DFT results

Crystal & Symmetry & Method & Result \\
\hline
Ba$_{3}$Mg$_{2}$ZnCu$_{6}$ & No. 12 & r2SCAN & average distance between Mg and its 6 nearest neighbours 2.644 angstrom; average distance between Zn and its 6 nearest neighbours 2.515 angstrom \\
ordered Mg$_{0.5}$Zn$_{0.5}$Zr$_{0.5}$Ti$_{0.5}$N$_{2}$ & No. 10 & HSE06 & average distance between Mg and its 6 nearest neighbours 2.209 angstrom; average distance between Zn and its 6 nearest neighbours 2.285 angstrom \\
Mg3Zn3GeO8 & C2/m & r2SCAN & average distance between Mg and its 6 nearest neighbours 2.112 angstrom; average distance between Zn and its 6 nearest neighbours 2.123 angstrom \\
Mg$_{6}$SSe$_{5}$ & No. 12 & r2SCAN & average distance between Mg and its 6 nearest neighbours 2.715 angstrom \\
ordered MgHf$_{0.5}$Zr$_{0.5}$N$_{2}$ & No. 10 & HSE06 & average distance between Mg and its 6 nearest neighbours 2.283 angstrom \\
MgZnSb$_{2}$O$_{7}$ & No. 5 & r2SCAN & average distance between Mg and its 6 nearest neighbours 2.160 angstrom; average distance between Zn and its 6 nearest neighbours 2.183 angstrom \\
CaMgHfZrN$_{4}$ & No. 10 & HSE06 & average distance between Mg and its 6 nearest neighbours 2.388 angstrom; average distance between Ca and its 6 nearest neighbours 2.407 angstrom \\
MgTlI3 & P21/m & r²SCAN+rVV10 & average distance between Mg and its 6 nearest neighbours 2.936 angstrom \\
PbMg2HgTe4 & P2/m & r2SCAN & average distance between Mg and its 6 nearest neighbours 3.007 angstrom \\
Mg$_{2}$CdC$_{3}$N$_{6}$ & No. 12 & r2SCAN & average distance between Mg and its 6 nearest neighbours 2.204 angstrom; average distance between Cd and its 6 nearest neighbours 2.367 angstrom \\